Calculated properties

r2SCAN+rVV10 predicts that the reaction OH* + BuPO3H2 → O2P(OH)Bu* + H2O (BuPO3H2 = butylphosphonic acid) on methylated amorphous SiO2 with 2.8 Si-CH3/nm² and 1.4 OH/nm² (model of SiOCH) (1.45 nm² supercell) (remark: this method missed its lab check on barriers; one patch of a glass that a learned potential made; the slab may have a lower form) has an activation barrier from the adsorbed state of 0.79 eV and a transition-state level, with the zero of energy at the separated reactants of -0.51 eV.